amorphous indium gallium zinc oxide with an atomic ratio of In:Ga:Zn = 4:1:1, In atom (with a share of the trapped electrons; neighbours O at 2.12, 2.17, 2.17, 2.33 and 2.47 Å; nearest metal In at 3.16 Å; 2.07 Å from the defect) at an O vacancy (charge 0; the missing O was bonded to 3 In and 1 Zn; nearest metals In at 1.7 Å, In at 2.1 Å, Zn at 2.3 Å, In at 2.4 Å and Zn at 3.3 Å)
functional: LAK ΔSCF on r2SCAN geometries
remark: not checked against measurements; a learned potential made the glass; it may ionize in a larger cell
E_B(In 3d) − ⟨E_B(In 3d, defect-free film)⟩: -0.06 eV

amorphous In2O3, In atom (with a share of the trapped electrons; neighbours O at 2.10, 2.18, 2.19 and 2.25 Å; nearest metal In at 2.83 Å; 3.87 Å from the defect) at interstitial H (charge -1; as a hydroxyl; nearest metals In at 2.6 Å, In at 2.7 Å, In at 2.8 Å, In at 2.8 Å and In at 3.1 Å)
functional: r²SCAN
remark: a learned potential made the glass; it may ionize in a larger cell; metals trap two of the electrons, and in HSE06 such forms are almost never as stable as charge +1; includes a lasting rearrangement of the glass
additional s electron count in the atom's sphere compared with its defect-free value: 0.11

dehydrated amorphous SiO₂ surface exposing strained silicon atoms and bearing 1.4 free OH groups per square nanometer, surface O atom (bonded to Si, and to Hf of the adsorbate; 0.8 Å below the adsorbate-free surface's top heavy atom) beside reacted HfCl4 (split into Cl3Hf (on O) and Cl (on Si)), adsorption density 0.69 nm⁻²
functional: r2SCAN ΔSCF on r2SCAN+rVV10 geometries
remark: its lab check passed, but had no case like this; one small patch, and a learned potential made the glass; the surface is metastable, as it has a lower form; other products may be lower
BE(O 1s) relative to E_vac of the surface prior to adsorption (single-line experimental calibration): 537.52 eV
ΔBE(O 1s) vs. the substrate peak: -0.64 eV
ΔBE_initial(O 1s) vs. substrate peak: 0.04 eV
O 1s final-state shift vs. the substrate line: -0.68 eV

gas-phase dissociative electron attachment e⁻ + InH2(NMe2) → InH(NMe2)⁻ + H
functional: r2SCAN-D4//ωB97X-D3(BJ)
remark: not checked against measurements
reaction threshold energy from thermochemistry at 0 K: 1.33 eV

SiGe (F-43m) with Al replacing 3.7% of the Si atoms (8.7×10²⁰ cm⁻³), ordered alloy phase, periodic dopants in the neutral charge state, undoped r2SCAN lattice vectors, spin-orbit effects omitted
functional: r²SCAN
remark: not checked against measurements
ε_v − ε_F for the undoped host with a jellium background at matched hole concentration: 0.328 eV

Cu-doped Pd(111) (one substitutional dopant, site 2.3 Å below the surface)
functional: r2SCAN+rVV10 on rescaled rev-vdW-DF2 geometries
remark: the same calculation in rev-vdW-DF2 missed its lab check on pure metals
reaction energy ΔE for host + Cu(s) → Cu-substituted host + Pd(s): -0.31 eV
energy of the impurity at this site relative to the same kind of site 4.5 Å deep (negative means more stable here): -0.04 eV

HfO₂(1̄11) (monoclinic, hydroxylated, 2.3 terminal OH nm⁻² + 2.3 bridging OH nm⁻²), surface Hf atom (bonded to 6 O, and to O of the adsorbate; 1.5 Å below the adsorbate-free surface's top heavy atom; one of 2 alike) beside the adsorbed product of the step O-H* + Hf(OtBu)4 → O-Hf(OtBu)3* + tBuOH, adsorption density 0.76 nm⁻²
functional: r2SCAN on r2SCAN+rVV10 geometries
remark: the product may have lower forms
Bader charge on Hf in the ground state: 2.67 e
Bader charge on Hf in the core-hole state, including the charge of the hole: 2.82 e
difference between the highest and lowest initial-state Hf 4f7/2 shifts of like atoms: 0.12 eV

aniline adsorbed on Si0.5Ge0.5(100)-(2×1), with one Cl on each dimer atom, adsorbed as the whole molecule, 0.82 per square nanometre
functional: rev-vdW-DF2//r2SCAN+rVV10
remark: not checked against measurements; one random arrangement of the alloy
adsorption energy E_ads (negative = exothermic): -0.46 eV